Simulation summary

At the r²SCAN+rVV10 level, HfCl4 adsorbed on a full inhibitor layer of thiophene (bound by thiophene → C4H4S*; 2.7 per nm²) on bare (110) face of tungsten (1.48 nm² cell) shows a d(Hf_mol···S_inh), shortest of 2.88 angstrom, a height of the precursor Hf atom above the topmost heavy atom of the undisturbed layer of 1.8 angstrom and a net molecular charge in the adsorbed state (Bader partitioning) of -0.16 e.